DFT results

With r2SCAN, we obtain for CsHgTaTe4 (I-4) a formation energy per atom of -0.6 eV per atom.
Calculations on Lu2ZnS4 (Pnma) with r2SCAN yield an ε_s of 13.
Calculations on GaAlAs2 (P3m1) with r²SCAN+rVV10 yield a mass density of 4.53 g/cm³, an energy above the convex hull of competing phases of 1 meV atom⁻¹ and a crystal binding energy relative to isolated atoms of 3.75 eV per atom.
Calculations on Y2Os2Al (P4/mbm) (without spin polarization) with r2SCAN yield a mass density of 9.50 g/cm³, a crystal binding energy relative to isolated atoms of 5.91 eV per atom and a density of states at the Fermi level of 0.852 per eV per atom.
With PBEsol, we obtain for YPtP (P-6m2) an e-ph-limited resistivity at room temperature, minimised over current direction of 26.67 μΩ-cm, an electrical resistivity anisotropy ratio (max/min) of 1.22 and a ρ(300 K) for 8 nm × 8 nm wire of 35.5 μΩ-cm.
With r2SCAN, we obtain for CrB-type ThPt a r2SCAN plasma frequency of 5.13 eV, a line resistivity at 8 nm linewidth and 300 K (square cross-section, r2SCAN) of 24.8 μΩ-cm, a ρ_ph(77 K) from Ziman's formula with r2SCAN of 3.26 μΩ-cm, a phonon-limited temperature coefficient of resistivity α (r2SCAN, 300 K) of 0.34 % per K, a r2SCAN Drude scattering time τ at room temperature of 12.6 fs and a r2SCAN electrical resistivity anisotropy ratio (max/min) of 1.22.
Calculations on scheelite-type NaLaMo2O8 (I-4) with HSE06 yield a calculated minimum direct band gap of 5.05 eV.
Calculations on KSbTe2 (R-3m) with r²SCAN+rVV10 yield a mass density of 4.93 g/cm³, an energy above the convex hull of competing phases of -12 meV atom⁻¹ and a crystal binding energy relative to isolated atoms of 2.79 eV per atom.